## monoclinic HfO2 (P21/c), Ti on Hf's site next to a vacancy of O, on the O site with 3 Hf neighbours at a mean 2.08 Å, net spin 0 μB at charge +2 and 1 μB at charge +1
HSE06 + one-dimensional multiphonon theory results
remark: other routes probably dominate; such values missed their lab check badly, and real capture can be far faster
electron-capture cross section of the +2 charge state at 300 K, direct multiphonon process: 1.2e-18 cm²
electron-capture cross section of the +2 charge state at 150 K, direct multiphonon process: 5e-19 cm²
electron-capture cross section of the +2 charge state at 450 K, direct multiphonon process: 5.1e-18 cm²
C<sub>n</sub> (300 K, direct multiphonon capture, defect charge q = +2 before capture): 1.1e-11 cm³/s
activation energy of the electron capture cross-section near 300 K, charge state +2: 0.07 eV

## H interstitial near the Si(001) interface with Al<sub>2</sub>O<sub>3</sub>, 0.2 Å into the amorphous Al2O3 from interface 1, the upper (001) face of Si against Al2O3, bonded to 1 O at charge +1, bonded to 1 Si at charge -1
HISS results
remark: one site in one model; shallow levels aren't counted; includes a wider rearrangement of the stack; its depth differs with its charge
stable charge state at the Si VBM: 1 e
charge state of lowest formation energy at the Si conduction band minimum: -1 e

## wurtzite-type ZnO with cobalt substituted on 4.17% of the cation sites, stress-free, one quasi-random Zn46Co2O48 cell
PBEsol results
remark: the same calculation in HSE06 missed its lab check; a structure has almost no gap, so the k-mesh may be too coarse
calculated energy gap (counting any defect levels): 0.00 eV

## prereaction complex for the insertion NiCl<sub>2</sub>(g) + SiF<sub>2</sub>(g) → Ni(SiClF<sub>2</sub>)Cl(g), triplet
PBE0-D3(BJ)//ωB97X-D3(BJ) results
remark: not checked against measurements
enthalpy relative to the separated reactants at 298 K: -61.6 kJ/mol

## hydroxylated α-Al2O3(1-102), with 4.1 terminal OH and 4.1 bridging OH per nm², after adsorbing 6.6 HCl per nm², removal of one surface atom as H2O(g), 1.22 nm² cell
r²SCAN+rVV10 results
remark: not checked against measurements; a rebuilt layer, which a real surface needn't reach; an upper bound; the starting surface has a lower form
removal energy of the most easily removed site found, with surface species providing any ligands: 0.69 eV

## interstitial Mo in amorphous GeS<sub>2</sub>, charge +4, Fermi level at mid-gap, mean over cells' lowest sites
PBEsol on r²SCAN geometries results
remark: not checked against measurements; a learned potential made the glass; the guest binds to a flaw of the glass in some cells
E<sub>sol</sub> (ref. bulk Mo): 3.35 eV
solution energy relative to a free Mo atom: -3.77 eV

## OH- and H-covered AlN(10-10), each outermost Al bearing one OH and each outermost N one H, reaction O-H* + Ti(NMe2)4 → O-Ti(NMe2)3* + HNMe2 (first ligand exchange), 0.93 nm² cell
ωB97M-V//r²SCAN+rVV10 results
remark: not checked against measurements; other bonds change too
ΔE<sub>rxn</sub> from the separated reactants to the separated products: -1.49 eV
reaction energy ΔE, separated reactants → adsorbed products (before desorption): -1.46 eV
desorption energy E<sub>des</sub> (gaseous product): -0.03 eV

## additional C atom in a-Ti<sub>35</sub>Si<sub>22</sub>N<sub>43</sub>, mean over cells
r2SCAN results
remark: not checked against measurements; a most stable site has a host atom moved to another place, and a lower one may have been missed; a site's energy may be too low, if the glass itself settled; a cell of the glass isn't fully settled; the settled glass's own saddles weren't calculated, which makes the barrier unsure; a learned potential made the glass
zero-point energy correction to the activation energy for diffusion: -0.03 eV

## zinc-blende AsGa, W<sub>Ga</sub> center, charge 0, spin 1/2, about D2d symmetry, nucleus: As with 4 Ga at 2.45 to 2.46 Å, 6.17 Å from the atom with the most spin, mean of 4 alike
r²SCAN on HSE06 geometries results
remark: the ground state is unsure
C<sub>Q</sub>(⁷⁵As): 5.99 MHz
site spin magnetisation (Voronoi-cell integration): 0.006 electrons

## acid-promoted hydrolysis of the Ge–N linkage in GeF<sub>3</sub>-NH<sub>2</sub>, a molecular model of surface-oxidised germanium nitride, by H<sub>3</sub>O⁺ in the aqueous phase, 3 further explicit waters, etchant at 1 mol/L, associative path
ωB97M-V/SMD//B3LYP-D4 results
remark: this method missed its lab check
ΔE<sub>el</sub>(separated reactants → reactant complex): -27.6 kJ/mol
ΔE<sub>elec</sub> of TS1 (Ge-O formation) vs. separated reactants: -25.5 kJ/mol
ΔE<sub>el</sub> (separated reactants → INT1 adduct): -63.0 kJ/mol
electronic energy of TS2 (H transfer) relative to the separated reactants: -60.4 kJ/mol
electronic energy of the second intermediate (adduct) relative to the isolated reactants: -91.2 kJ/mol
electronic energy change from the separated reactants to the third transition state, in which a new Ge–O bond is formed: -83.9 kJ/mol

## wurtzite GaN (P63mc), As on N's site next to interstitial Li, in its lowest form at each charge
HSE06 results
remark: the pair may not be bound; not checked against measurements
formation energy relative to the unstrained crystal at -1.5% hydrostatic volume strain, charge +2, Fermi energy at the valence band edge: 418 meV
formation energy relative to the unstrained crystal at +1.5% hydrostatic volume strain, charge +2, Fermi energy at the valence band edge: -407 meV
change in defect formation energy at -2% biaxial strain in the (001) plane for charge state +2, with the Fermi level at the VBM: 898 meV
change in defect formation energy at +2% biaxial strain in the (001) plane for charge state +2, with the Fermi level at the VBM: -737 meV
E<sub>form</sub>(ε = -1%) − E<sub>form</sub>(ε = 0), uniaxial σ ∥ [100], q = +2, E<sub>F</sub> = E<sub>V</sub>, lowest-energy orientation: 193 meV
E<sub>form</sub>(ε = +1%) − E<sub>form</sub>(ε = 0), uniaxial σ ∥ [100], q = +2, E<sub>F</sub> = E<sub>V</sub>, lowest-energy orientation: -103 meV

## HfO<sub>2</sub> on (001) silicon, Si atom (bonded to 1 O at 1.60 Å, 1 F at 1.67 Å and 2 Si at 2.33 to 2.36 Å; bonded to the added F; 0.5 Å into the Si from the interface) at an O vacancy with added F (charge +1; 0.5 Å into the amorphous HfO2 from the interface) in a stack
r²SCAN ΔSCF on HSE06 geometries results
remark: atoms' shifts narrowly missed their lab check; one small model of the interface; the frozen core made Si's shifts 12% too large in test molecules
Si 2p core-level shift (CLS) referenced to the same atom in the defect-free cell: 0.27 eV

## thermal ALD of Ir on Ir(100) using sequential pulses of CpIr(C2H4)2, O<sub>3</sub> and H<sub>2</sub>, doses: 10 Pa for 2 s then 100 Pa for 10 s then 100 Pa for 10 s, with 5 s purges
a mean-field microkinetic model on rev-vdW-DF2 (worse than guessing on published processes) results
remark: this model missed its lab check; the model has no sink for the precursor's carbon, so any that stays limits growth; self-limited growth
net growth per cycle of iridium at a deposition temperature of 100 °C: 1.7 atoms/nm²
net growth per cycle of iridium at a deposition temperature of 200 °C: 1.9 atoms/nm²
net growth per cycle of iridium at a deposition temperature of 300 °C: 1.8 atoms/nm²

## amorphous phase of In-Ga-Zn-O with 2:3:1 cation stoichiometry, Zn atom (bonded to 4 O; 3.43 Å from the defect) at interstitial H (charge -1; as a hydroxyl; nearest metals Ga at 2.3 Å, In at 2.7 Å, In at 2.8 Å, In at 3.1 Å and Ga at 3.2 Å)
HSE06 on r²SCAN geometries results
remark: such values missed their lab check; a learned potential made the glass; it may ionize in a larger cell; metals trap two of the electrons, and in HSE06 such forms are almost never as stable as charge +1; the sign means little, as η is near 1
⁶⁷Zn quadrupole coupling C_Q (eQV_zz/h): 27.2 MHz

## aqueous conversion of [WF2(OH)2(H2O)2] (distorted octahedral, triplet) to [WOF2(H2O)3] (octahedral, singlet), balanced by liquid water
r²SCAN-D4/SMD//B3LYP-D4 with no outer waters results
remark: not checked against measurements
standard Gibbs energy change (ΔG°, 25 °C): 68.9 kJ/mol

## zircon-type O<sub>4</sub>SiZr, Y<sub>Zr</sub>–P<sub>Si</sub> center, charge 0
r2SCAN results
Zr Bader charge (one atom, 4.5 Å from the defect center): 2.75 e
O Bader charge averaged over 2 atoms located 4.6 Å from the center of the defect: -1.48 e

## Si2N2O (Cmc21), Co on Si's site, net spin 4 μB at charge -1 and 3 μB at charge -2
DD-r²SCAN results
total mass-weighted distortion ΔQ (-1/-2): 1.31 amu^½ Å
max. atomic displacement, -1/-2: 0.18 angstrom

## Al<sub>2</sub>MgO<sub>4</sub> (Fd-3m), spinel structure, in shear on (111) along [11-2], other stresses relaxed
r2SCAN results
remark: past the first instability in r2SCAN
true shear stress at a shear strain of 35%: 15.8 GPa
true shear stress at a shear strain of 38.5%: 18.4 GPa
true shear stress at a shear strain of 42%: 21.1 GPa
true shear stress at a shear strain of 45.5%: 23.5 GPa
true shear stress at a shear strain of 49%: 25.0 GPa
true shear stress at a shear strain of 50.7%: 24.9 GPa

## (CH<sub>3</sub>)<sub>3</sub>CNH<sub>2</sub>* dissociation to (CH<sub>3</sub>)<sub>3</sub>CNH* + H* on CH<sub>2</sub>CHCH<sub>2</sub>/Mo(110) with 2.7 CH<sub>2</sub>CHCH<sub>2</sub> species/nm², 1.12 nm² cell
RPBE//rev-vdW-DF2 results
remark: the barrier may be too high, as the path starts above the reactants' lowest state; the reactant is unbound in this method, so this means little
E<sub>a</sub> from the adsorbed reactant: 0.96 eV

## Y-substituted polar orthorhombic Hf<sub>0.25</sub>Zr<sub>0.75</sub>O<sub>2</sub> with Y on 6.25% of cation sites and 1.56% of the O sites vacant to compensate it, stress-free, one quasi-random Zr23Hf7Y2O63 cell
r2SCAN results
remark: not checked against measurements
mean high-frequency relative permittivity: 4.87

## a single Na adatom on Ni(111)
transition-state theory on r²SCAN+rVV10 results
remark: this method missed its lab check on barriers; a barrier under about 0.01 eV isn't resolved; the prefactor is assumed, and may be tenfold off; only a scale, as the barrier is under 3 kT
k<sub>hop</sub> per path along the easiest direction (T = 25 °C): 5.1e+12 s⁻¹
k<sub>hop</sub> per path along the easiest direction (T = 100 °C): 6.7e+12 s⁻¹
k<sub>hop</sub> per path along the easiest direction (T = 250 °C): 9.8e+12 s⁻¹
k<sub>hop</sub> per path along the easiest direction (T = 400 °C): 1.3e+13 s⁻¹

## gas-phase reaction Ru(NH<sub>2</sub>)<sub>2</sub>F<sub>3</sub> + NH<sub>3</sub> → Ru(NH<sub>2</sub>)<sub>3</sub>F<sub>2</sub> + HF
ωB97X-D3(BJ) results
activation entropy ΔS‡ at 298 K and 1 bar for the doublet pathway from isolated reactants: -151.4 J/(mol K)
zero-point energy of the doublet transition state relative to the separated reactants: -2.5 kJ/mol

## O<sub>2</sub> as a molecular interstitial in an amorphous oxide with cation composition Ga:Zn = 1:1
HISS results
remark: a learned potential made the glass; not checked against measurements, and a related check on crystals missed
std. dev. over void-side sites of the effective correlation energy U: 0.53 eV

## diamond-cubic Ge (Fd-3m), O<sub>i</sub>–N<sub>Ge</sub> center, at the measured lattice, charge 0, C1 symmetry, local vibrational mode: the 3rd highest of 4
r2SCAN results
remark: the cell may be too small
ν<sub>harm</sub>(¹⁵N) − ν<sub>harm</sub>(¹⁴N) for isotopic substitution of the defect N: -16.2 cm-1